CrAu4 (C2/m), +4.5% biaxial strain in the (001) plane, other dimensions held by vdW-DF-C09 -> magnetic moment 0.00 μB/atom
Ti3RuCu4 (P4/mmm) by OFR2 -> magnetic moment 0.03 μB/atom